DFT results

PdS3Si (C2/m) by DFT (LDA) (remark: doubtful: it includes the strain energy of another functional's geometry) => formation energy -0.63 eV/atom